DFT results

Mg2NiAl3 (P63/mmc), Ca substituting for Mg, 25% Ca | DFT (r2SCAN) | density of states within about 0.4 eV of the Fermi level: 0.328 states/eV per atom
ZnMg3Cd2O6 (Cm, No. 8) | SCAN+rVV10 | mean electron mass: 0.28 m_e
CoPtNi2Al4 (I4/mmm), Sn substituting for Al, 1 in 16 | hybrid DFT (HSE06) | density of states within about 0.4 eV of the Fermi level: 0.177 states/eV per atom | spin polarisation near the Fermi level: 11.29 % | net spin moment of the cell: 8.711 μB | largest spin moment on one atom: 1.655 μB
Ca2Zn3Ga4Sn (P-4m2), neutral C interstitial, 30-atom cell, from the pure elements | DFT (r2SCAN) | defect formation energy: 2.55 eV
RhTi3(001) surface (Cmcm, No. 63), 13.1 Å thick | DFT-PBEsol | density of states within about 0.2 eV of the Fermi level: 1.226 states/eV per atom
anticotunnite Li2O | hybrid DFT (HSE06) | computed widest gap near the Fermi level: 7.512 eV | computed gap between filled and empty levels: 7.512 eV; vs expt.: Li2O (Fm-3m): band gap 8.0 eV (single crystal)
Ge2BiSb3Te8 (Cm, No. 8), neutral V_Te center (site 7 of 8), 42-atom simulation cell, with respect to the elemental phases | rVV10 | defect formation energy: 1.56 eV
Mg2V3O8 (C2/m) | hybrid DFT (HSE06) | energy of formation: -2.64 eV/atom
PbCa2(100) surface (Pnma, No. 62), 18.4 Å thick | DFT (LDA) | electron affinity: 2.56 eV
Ta2TiMgO8 (C2, No. 5), Nb_Ti center, 1 out of 4 | DD-RSH-CAM | computed widest gap near the Fermi level: 3.087 eV | computed gap between filled and empty levels: 2.463 eV | net spin moment of the cell: 1 μB
Ni2Pd4Ge2Si(010) surface (Amm2, No. 38), 5.4 Å thick | DFT (LDA) | density of states within about 0.2 eV of the Fermi level: 0.457 states/eV per atom
Ru5V7(010) surface (Cmmm, No. 65), 18.9 Å thick | hybrid DFT (HSE06) | density of states within about 0.2 eV of the Fermi level: 0.625 states/eV per atom